DFT results

We ran transition-state theory on RPBE with r²SCAN+rVV10's prefactor on the Mo monomer on Ta(110) with a quarter of the first-layer atoms replaced by Ir (remark: not checked against measurements; the added element's arrangement is assumed) and found that its Γ<sub>hop</sub> per path in the easiest direction at 25 °C is 2.3e-12 s⁻¹, its Γ<sub>hop</sub> per path in the easiest direction at 100 °C is 1.9e-07 s⁻¹, its Γ<sub>hop</sub> per path in the easiest direction at 250 °C is 0.078 s⁻¹ and its Γ<sub>hop</sub> per path in the easiest direction at 400 °C is 100 s⁻¹.
When the W monomer on Cu(100) with a quarter of the first-layer atoms replaced by Al is calculated with transition-state theory on PBEsol with r²SCAN+rVV10's prefactor (remark: not checked against measurements; the adatom is metastable, as it's lower once it enters or rearranges the surface; functionals disagree on its spin; the added element's arrangement is assumed), the Γ<sub>hop</sub> per path in the easiest direction at 25 °C is 9.1e-05 s⁻¹, the Γ<sub>hop</sub> per path in the easiest direction at 100 °C is 0.18 s⁻¹, the Γ<sub>hop</sub> per path in the easiest direction at 250 °C is 1100 s⁻¹ and the Γ<sub>hop</sub> per path in the easiest direction at 400 °C is 130000 s⁻¹.
When a single Ir adatom on Rh(111) is calculated with transition-state theory on r²SCAN+rVV10 with PBEsol's prefactor (remark: this method missed its lab check on barriers; functionals disagree on its spin; the slab's magnetism may be an artefact), the Γ<sub>hop</sub> per path in the easiest direction at 25 °C is 9.8e+08 s⁻¹, the Γ<sub>hop</sub> per path in the easiest direction at 100 °C is 4.6e+09 s⁻¹, the Γ<sub>hop</sub> per path in the easiest direction at 250 °C is 2.6e+10 s⁻¹ and the Γ<sub>hop</sub> per path in the easiest direction at 400 °C is 7e+10 s⁻¹.
When the Co monomer on Ru(0001) with a quarter of the first-layer atoms replaced by Al is calculated with transition-state theory on RPBE with PBEsol's prefactor (remark: not checked against measurements; the added element's arrangement is assumed), the Γ<sub>hop</sub> per path in the easiest direction at 25 °C is 11000 s⁻¹, the Γ<sub>hop</sub> per path in the easiest direction at 100 °C is 560000 s⁻¹, the Γ<sub>hop</sub> per path in the easiest direction at 250 °C is 4.9e+07 s⁻¹ and the Γ<sub>hop</sub> per path in the easiest direction at 400 °C is 5.9e+08 s⁻¹.
When a single Ru adatom on a coherently strained Ta bilayer on a substrate of W(110) is calculated with transition-state theory on PBEsol with r²SCAN+rVV10's prefactor (remark: not checked against measurements; the added element's arrangement is assumed), the Γ<sub>hop</sub> per path in the easiest direction at 25 °C is 29 s⁻¹, the Γ<sub>hop</sub> per path in the easiest direction at 100 °C is 4200 s⁻¹, the Γ<sub>hop</sub> per path in the easiest direction at 250 °C is 1.2e+06 s⁻¹ and the Γ<sub>hop</sub> per path in the easiest direction at 400 °C is 2.9e+07 s⁻¹.
When a single W adatom on Mo(110) with Co in a quarter of its top layer is calculated with transition-state theory on PBEsol (remark: not checked against measurements; the added element's arrangement is assumed), the Γ<sub>hop</sub> per path in the easiest direction at 25 °C is 2.6e-13 s⁻¹, the Γ<sub>hop</sub> per path in the easiest direction at 100 °C is 2.7e-08 s⁻¹, the Γ<sub>hop</sub> per path in the easiest direction at 250 °C is 0.014 s⁻¹ and the Γ<sub>hop</sub> per path in the easiest direction at 400 °C is 21 s⁻¹.
We ran transition-state theory on r²SCAN+rVV10 with RPBE's prefactor on the Mo monomer on Co(0001) with a quarter of the first-layer atoms replaced by Pb (remark: not checked against measurements; the adatom is metastable, as it's lower once it enters or rearranges the surface; the added element's arrangement is assumed) and found that its Γ<sub>hop</sub> per path in the easiest direction at 25 °C is 0.00013 s⁻¹, its Γ<sub>hop</sub> per path in the easiest direction at 100 °C is 0.25 s⁻¹, its Γ<sub>hop</sub> per path in the easiest direction at 250 °C is 1300 s⁻¹ and its Γ<sub>hop</sub> per path in the easiest direction at 400 °C is 160000 s⁻¹.
When a single Cu adatom on Ir(111) covered by one pseudomorphic Ru layer is calculated with transition-state theory on PBEsol with r²SCAN+rVV10's prefactor (remark: not checked against measurements; the added element's arrangement is assumed; only a scale, as the barrier is under 3 kT), the Γ<sub>hop</sub> per path in the easiest direction at 400 °C is 1.8e+11 s⁻¹.
We ran transition-state theory on PBEsol on an individual nickel atom adsorbed on Si(111) whose outermost atoms are each terminated by one hydrogen atom (remark: the same calculation in r2SCAN+rVV10 missed its lab check on barriers; the adatom is metastable, as it's lower once it enters or rearranges the surface; it lies within the top layers, so is no ordinary adatom; the prefactor is assumed, and may be tenfold off; only a scale, as the barrier is under 3 kT) and found that its Γ<sub>hop</sub> per path in the easiest direction at 100 °C is 6.3e+11 s⁻¹, its Γ<sub>hop</sub> per path in the easiest direction at 250 °C is 1.8e+12 s⁻¹ and its Γ<sub>hop</sub> per path in the easiest direction at 400 °C is 3.5e+12 s⁻¹.
When Si_1 on clean GaN(10-10) is calculated with transition-state theory on r²SCAN+rVV10 (remark: this method missed its lab check on barriers; the adatom is metastable, as it's lower once it enters or rearranges the surface; the prefactor is assumed, and may be tenfold off), the Γ<sub>hop</sub> per path in the easiest direction at 25 °C is 51000 s⁻¹, the Γ<sub>hop</sub> per path in the easiest direction at 100 °C is 1.9e+06 s⁻¹, the Γ<sub>hop</sub> per path in the easiest direction at 250 °C is 1.1e+08 s⁻¹ and the Γ<sub>hop</sub> per path in the easiest direction at 400 °C is 1.1e+09 s⁻¹.
We ran transition-state theory on r²SCAN+rVV10 on a single Ta atom adsorbed on graphene (remark: this method missed its lab check on barriers) and found that its Γ<sub>hop</sub> per path in the easiest direction at 25 °C is 120 s⁻¹, its Γ<sub>hop</sub> per path in the easiest direction at 100 °C is 15000 s⁻¹, its Γ<sub>hop</sub> per path in the easiest direction at 250 °C is 3.6e+06 s⁻¹ and its Γ<sub>hop</sub> per path in the easiest direction at 400 °C is 7.6e+07 s⁻¹.